AgAlTiSe4 in I-4 was studied in PET-OMAD-S (machine-learned potential), where its bulk modulus K equals 27 GPa.
TiSn4 in Cmmm was studied in rVV10, where its bulk modulus K equals 59 GPa.
La3Mn2O7 in I4/mmm was studied in PBEsol (remark: doubtful), where its bulk modulus K equals 166 GPa.
Within PBEsol, YLaAl4 in F-43m is found to have a bulk modulus K of 76 GPa.
Within MACE-MPA-0 (machine-learned potential), NbCu2 in I4/mmm (on the lattice of MoCu2) is found to have a bulk modulus K of 181 GPa.
NiAg in Pmma was studied in PBEsol, where its bulk modulus K equals 159 GPa.
Within r2SCAN, Ba2RuZnO6 in I4/mmm (cell parameters taken from Sr2RuZnO6) is found to have a bulk modulus K of 196 GPa.
Within LDA, TiRuRhAl in F-43m is found to have a bulk modulus K of 242 GPa.
Co2ZrSi2 in I4/mmm was studied in PBEsol, where its bulk modulus K equals 201 GPa.
Within MACE-MPA-0 (machine-learned potential), Zr3PbC in Cmcm is found to have a bulk modulus K of 128 GPa.
Sr3Li2Fe2O5Se2 in I4/mmm was studied in PET-OMat-S (machine-learned potential), where its bulk modulus K equals 74 GPa.
Within WC, V2Cu in Fmmm is found to have a bulk modulus K of 185 GPa.
TiZnAl in P63/mmc was studied in PBEsol, where its bulk modulus K equals 119 GPa.
Within PBEsol, HfAu4Ag in C2/m is found to have a bulk modulus K of 154 GPa.
SnGe8C in R3m was studied in MACE-MPA-0 (machine-learned potential), where its bulk modulus K equals 62 GPa.
Within PET-OMat-S (machine-learned potential), ZrRhPdAg in Pmmm is found to have a bulk modulus K of 161 GPa.
Within HSEsol, Cr6GaP in Pm-3 is found to have a bulk modulus K of 295 GPa.
Within r2SCAN, ordered Cs0.5K0.5GeAs in P3m1 is found to have a bulk modulus K of 34 GPa.
Sn4PbMgSe6 in C2/m was studied in MACE-MPA-0 (machine-learned potential), where its bulk modulus K equals 39 GPa.
CaBi2O4 in Fd-3m was studied in r2SCAN, where its bulk modulus K equals 106 GPa.
UMo4Al8 in I4/mmm was studied in MACE-MPA-0 (machine-learned potential), where its bulk modulus K equals 120 GPa.
Within r2SCAN, MnPd2 in Cmcm (remark: not the ground state) is found to have a bulk modulus K of 149 GPa.
Within r2SCAN, Ba5Bi2OS in P4/mmm is found to have a bulk modulus K of 36 GPa.
Within PBEsol, Na2AlGaS4 in C2 is found to have a bulk modulus K of 30 GPa.